1. amorphous InGaO_x (In/Ga = 3/1), O atom (bonded to 2 In and 1 Ga; 2.66 Å from the defect) at an O vacancy holding one H (charge +1; as H on metal; the missing O was bonded to 2 In and 2 Ga; nearest metals Ga at 2.0 Å, In at 2.1 Å, Ga at 2.3 Å, In at 2.7 Å and Ga at 3.3 Å): r²SCAN (remark: such values missed their lab check; a learned potential made the glass) C_Q (e²qQ/h) of ¹⁷O 4.25 MHz, quadrupolar asymmetry parameter ηQ 0.41
2. amorphous InGaZnO4, O atom (bonded to 2 In, 1 Ga and 1 Zn; 2.49 Å from the defect) at an O vacancy holding two H (charge 0; as two H on metals; the missing O was bonded to 2 In, 1 Ga and 1 Zn; nearest metals Ga at 2.1 Å, In at 2.2 Å, Zn at 2.3 Å, In at 2.5 Å and Zn at 3.2 Å): HSE06 on r²SCAN geometries (remark: such values missed their lab check; a learned potential made the glass) C_Q (e²qQ/h) of ¹⁷O -2.64 MHz
3. amorphous InGaO_x (In/Ga = 1/5), O atom (bonded to 1 In and 2 Ga; 2.56 Å from the defect) at an O vacancy holding one H (charge -1; as H on metal; the missing O was bonded to 3 Ga; nearest metals Ga at 1.9 Å, Ga at 2.0 Å, Ga at 2.6 Å, Ga at 3.2 Å and Ga at 3.4 Å): r²SCAN (remark: such values missed their lab check; a learned potential made the glass; metals trap two of the electrons, and in HSE06 such forms are almost never as stable as charge +1) C_Q (e²qQ/h) of ¹⁷O 4.90 MHz, quadrupolar asymmetry parameter ηQ 0.69
4. amorphous oxide with a metal composition of In:Ga:Zn = 3:1:1, O atom (bonded to 4 In at 2.12 to 2.38 Å), quenched sample no. 3, free of defects: HSE06 on r²SCAN geometries (remark: such values missed their lab check; a learned potential made the glass) C_Q (e²qQ/h) of ¹⁷O 3.15 MHz
5. amorphous InZnO_x (In/Zn = 1/2), O atom (bonded to 2 In and 2 Zn at 1.91 to 2.36 Å), quenched sample no. 1, free of defects: r²SCAN (remark: such values missed their lab check; a learned potential made the glass) C_Q (e²qQ/h) of ¹⁷O 2.26 MHz, quadrupolar asymmetry parameter ηQ 0.33
6. amorphous In-Ga-Zn oxide (In:Ga:Zn = 1:2:1), O atom (bonded to 1 In, 1 Ga and 1 Zn; 3.55 Å from the defect) at an O vacancy holding one H (charge -1; as H on metal; the missing O was bonded to 1 In, 2 Ga and 1 Zn; nearest metals Ga at 1.6 Å, In at 1.8 Å, Ga at 2.1 Å, Zn at 2.6 Å and Zn at 3.6 Å): r²SCAN (remark: such values missed their lab check; a learned potential made the glass; metals trap two of the electrons, and in HSE06 such forms are almost never as stable as charge +1; the sign means little, as η is near 1) C_Q (e²qQ/h) of ¹⁷O -4.20 MHz, quadrupolar asymmetry parameter ηQ 0.99
7. amorphous InZnO_x (In/Zn = 1/1), O atom (bonded to 1 In and 3 Zn at 1.95 to 2.28 Å), quenched sample no. 4, free of defects: LAK on r²SCAN geometries (remark: such values missed their lab check; a learned potential made the glass) C_Q (e²qQ/h) of ¹⁷O -2.17 MHz
8. amorphous In-Zn oxide (In:Zn = 5:1), O atom (bonded to 2 In and 2 Zn at 1.94 to 2.19 Å), defect-free, quenched sample 1: LAK on r²SCAN geometries (remark: such values missed their lab check; a learned potential made the glass) C_Q (e²qQ/h) of ¹⁷O -1.49 MHz
9. amorphous In-Ga-Zn oxide (In:Ga:Zn = 4:1:1), O atom (bonded to 2 In, 1 Ga and 1 Zn at 2.00 to 2.28 Å), defect-free, quenched sample 4: r²SCAN with semicore states (remark: such values missed their lab check; a learned potential made the glass; the sign means little, as η is near 1) C_Q (e²qQ/h) of ¹⁷O -4.22 MHz
10. amorphous InZnO_x (In/Zn = 2/1), O atom (bonded to 2 In and 2 Zn at 1.97 to 2.30 Å), quenched sample no. 2, free of defects: HSE06 on r²SCAN geometries (remark: such values missed their lab check; a learned potential made the glass) C_Q (e²qQ/h) of ¹⁷O 2.46 MHz
11. amorphous oxide with a metal composition of In:Ga:Zn = 1:4:1, O atom (bonded to 3 Ga at 1.84 to 1.95 Å), quenched sample no. 2, free of defects: r²SCAN with semicore states (remark: such values missed their lab check; a learned potential made the glass) C_Q (e²qQ/h) of ¹⁷O 5.93 MHz
12. amorphous oxide with a metal composition of In:Ga:Zn = 5:1:3, O atom (bonded to 2 In and 1 Zn; 3.80 Å from the defect) at an O vacancy holding two H (charge 0; as two H on metals; the missing O was bonded to 3 In and 1 Zn; nearest metals In at 1.9 Å, In at 2.5 Å, In at 2.5 Å, Zn at 2.6 Å and In at 3.6 Å): LAK on r²SCAN geometries (remark: such values missed their lab check; a learned potential made the glass) C_Q (e²qQ/h) of ¹⁷O 4.76 MHz
13. amorphous oxide with a metal composition of In:Ga:Zn = 4:2:3, O atom (bonded to 1 In, 1 Ga and 2 Zn at 1.86 to 2.24 Å), quenched sample no. 2, free of defects: r²SCAN with semicore states (remark: such values missed their lab check; a learned potential made the glass) C_Q (e²qQ/h) of ¹⁷O 3.60 MHz
14. amorphous-phase Ga2O3, O atom (bonded to 3 Ga at 1.82 to 2.07 Å), quenched sample no. 4, free of defects: LAK on r²SCAN geometries (remark: such values missed their lab check; a learned potential made the glass) C_Q (e²qQ/h) of ¹⁷O 4.43 MHz
15. amorphous InZnO_x (In/Zn = 1/3), O atom (bonded to 3 Zn; 3.32 Å from the defect) at interstitial H (charge -1; as H on metal; nearest metals Zn at 1.7 Å, Zn at 1.7 Å, Zn at 2.6 Å, Zn at 2.6 Å and Zn at 2.7 Å): r²SCAN (remark: such values missed their lab check; a learned potential made the glass; usually not the lowest form at this charge; the sign means little, as η is near 1) C_Q (e²qQ/h) of ¹⁷O -4.05 MHz, quadrupolar asymmetry parameter ηQ 1
16. amorphous GaZnO_x (Ga/Zn = 1/5), O atom (bonded to 1 Ga and 3 Zn; 3.52 Å from the defect) at an O vacancy holding one H (charge +1; as H on metal; the missing O was bonded to 1 Ga and 2 Zn; nearest metals Ga at 1.9 Å, Zn at 2.0 Å, Zn at 2.6 Å, Zn at 2.8 Å and Zn at 2.9 Å): r²SCAN (remark: such values missed their lab check; a learned potential made the glass; includes a lasting rearrangement of the glass) C_Q (e²qQ/h) of ¹⁷O -3.19 MHz, quadrupolar asymmetry parameter ηQ 0.78
17. amorphous In-Ga-Zn oxide (In:Ga:Zn = 3:1:2), O atom (bonded to 1 In and 2 Ga; 2.75 Å from the defect) at an O vacancy holding one H (charge +1; as H on metal; the missing O was bonded to 2 In and 1 Ga; nearest metals Ga at 1.8 Å, In at 2.2 Å, In at 2.4 Å, Ga at 3.4 Å and Zn at 3.5 Å): HSE06 on r²SCAN geometries (remark: such values missed their lab check; a learned potential made the glass) C_Q (e²qQ/h) of ¹⁷O 4.60 MHz
18. amorphous GaZnO_x (Ga/Zn = 1/1), O atom (bonded to 3 Ga; 3.51 Å from the defect) at interstitial H (charge -1; as H on metal; nearest metals Zn at 1.6 Å, Ga at 2.2 Å, Ga at 2.4 Å, Ga at 2.9 Å and Ga at 3.0 Å): HSE06 on r²SCAN geometries (remark: such values missed their lab check; a learned potential made the glass; usually not the lowest form at this charge) C_Q (e²qQ/h) of ¹⁷O 4.29 MHz
19. amorphous InZnO_x (In/Zn = 1/5), O atom (bonded to 4 Zn at 1.96 to 2.06 Å), quenched sample no. 2, free of defects: r²SCAN with semicore states (remark: such values missed their lab check; a learned potential made the glass) C_Q (e²qQ/h) of ¹⁷O 2.88 MHz
20. amorphous InGaO_x (In/Ga = 2/1), O atom (of a hydroxyl; neighbours In at 2.08 Å (which has 4 O), In at 2.14 Å (6 O); H at 1.025 Å; 1.03 Å from the defect) at an O vacancy holding two H (charge +2; as one H on metal and a hydroxyl; the missing O was bonded to 3 In and 1 Ga; nearest metals In at 2.1 Å, Ga at 2.1 Å, In at 2.4 Å, In at 2.6 Å and In at 3.3 Å): LAK on r²SCAN geometries (remark: such values missed their lab check; a learned potential made the glass) C_Q (e²qQ/h) of ¹⁷O 5.39 MHz, quadrupolar asymmetry parameter ηQ 0.34
21. amorphous InGaO_x (In/Ga = 1/1), O atom (bonded to 3 In and 1 Ga; 2.67 Å from the defect) at an O vacancy (charge 0; the missing O was bonded to 1 In and 3 Ga; nearest metals In at 1.5 Å, Ga at 1.6 Å, Ga at 2.7 Å, Ga at 2.7 Å and Ga at 3.1 Å): r²SCAN (remark: such values missed their lab check; a learned potential made the glass; includes a lasting rearrangement of the glass) C_Q (e²qQ/h) of ¹⁷O -1.66 MHz, quadrupolar asymmetry parameter ηQ 0.46
22. amorphous oxide with a metal composition of In:Ga:Zn = 2:1:2, O atom (bonded to 2 In and 2 Ga; 3.69 Å from the defect) at an O vacancy (charge 0; the missing O was bonded to 1 In, 1 Ga and 1 Zn; nearest metals Zn at 1.7 Å, In at 1.8 Å, Ga at 2.4 Å, Zn at 2.9 Å and In at 3.2 Å): r²SCAN (remark: such values missed their lab check; a learned potential made the glass; the sign means little, as η is near 1) C_Q (e²qQ/h) of ¹⁷O -2.52 MHz, quadrupolar asymmetry parameter ηQ 0.93
23. amorphous oxide with a metal composition of In:Ga:Zn = 5:1:6, O atom (bonded to 2 In and 1 Ga; 3.51 Å from the defect) at interstitial H (charge -1; as a hydroxyl; nearest metals Zn at 2.4 Å, Ga at 2.5 Å, Zn at 2.6 Å, In at 2.8 Å and In at 3.0 Å): HSE06 on r²SCAN geometries (remark: such values missed their lab check; a learned potential made the glass; it may ionize in a larger cell; metals trap two of the electrons, and in HSE06 such forms are almost never as stable as charge +1) C_Q (e²qQ/h) of ¹⁷O 4.99 MHz
24. amorphous oxide with a metal composition of In:Ga:Zn = 2:2:1, O atom (bonded to 2 In and 1 Ga at 1.81 to 2.13 Å), quenched sample no. 4, free of defects: r²SCAN (remark: such values missed their lab check; a learned potential made the glass) C_Q (e²qQ/h) of ¹⁷O 4.95 MHz, quadrupolar asymmetry parameter ηQ 0.21
25. amorphous GaZnO_x (Ga/Zn = 1/2), O atom (bonded to 1 Ga and 2 Zn at 1.81 to 1.99 Å), quenched sample no. 2, free of defects: LAK on r²SCAN geometries (remark: such values missed their lab check; a learned potential made the glass; the sign means little, as η is near 1) C_Q (e²qQ/h) of ¹⁷O -2.82 MHz
26. amorphous GaZnO_x (Ga/Zn = 5/1), O atom (bonded to 3 Ga at 1.86 to 1.87 Å), quenched sample no. 2, free of defects: LAK on r²SCAN geometries (remark: such values missed their lab check; a learned potential made the glass) C_Q (e²qQ/h) of ¹⁷O 5.22 MHz
27. amorphous oxide with a metal composition of In:Ga:Zn = 1:3:6, O atom (bonded to 1 Ga and 3 Zn; 2.46 Å from the defect) at an O vacancy holding one H (charge -1; as H on metal; the missing O was bonded to 2 Ga and 2 Zn; nearest metals Ga at 1.3 Å, Zn at 1.8 Å, Zn at 2.0 Å, Zn at 3.1 Å and Ga at 3.6 Å): LAK on r²SCAN geometries (remark: such values missed their lab check; a learned potential made the glass; metals trap two of the electrons, and in HSE06 such forms are almost never as stable as charge +1; includes a lasting rearrangement of the glass) C_Q (e²qQ/h) of ¹⁷O 1.05 MHz
28. amorphous In2O3, O atom (neighbours In at 2.09 Å (which has 5 O), In at 2.18 Å (5 O), In at 2.29 Å (5 O), In at 2.45 Å (7 O); 2.47 Å from the defect) at an O vacancy holding one H (charge +1; as H on metal; the missing O was bonded to 3 In; nearest metals In at 1.6 Å, In at 2.2 Å, In at 2.4 Å, In at 3.1 Å and In at 3.8 Å): r²SCAN (remark: such values missed their lab check; a learned potential made the glass; includes a lasting rearrangement of the glass) C_Q (e²qQ/h) of ¹⁷O 3.05 MHz, quadrupolar asymmetry parameter ηQ 0.30
29. amorphous oxide with a metal composition of In:Ga:Zn = 2:1:1, O atom (neighbours Zn at 1.98 Å (which has 5 O), In at 2.02 Å (5 O), In at 2.15 Å (6 O); 3.02 Å from the defect) at an O vacancy (charge 0; the missing O was bonded to 2 In and 1 Ga; nearest metals Ga at 1.6 Å, In at 1.9 Å, In at 2.6 Å, Zn at 2.7 Å and Zn at 2.9 Å): LAK on r²SCAN geometries (remark: such values missed their lab check; a learned potential made the glass; the sign means little, as η is near 1) C_Q (e²qQ/h) of ¹⁷O -5.51 MHz, quadrupolar asymmetry parameter ηQ 0.91
30. amorphous In-Ga-Zn oxide (In:Ga:Zn = 1:1:2), O atom (bonded to 1 In and 2 Ga; 3.41 Å from the defect) at an O vacancy holding one H (charge -1; as H on metal; the missing O was bonded to 2 Ga and 1 Zn; nearest metals In at 1.8 Å, Zn at 2.1 Å, Ga at 2.7 Å, In at 3.0 Å and Ga at 3.1 Å): LAK on r²SCAN geometries (remark: such values missed their lab check; a learned potential made the glass; it may ionize in a larger cell; metals trap two of the electrons, and in HSE06 such forms are almost never as stable as charge +1) C_Q (e²qQ/h) of ¹⁷O -3.20 MHz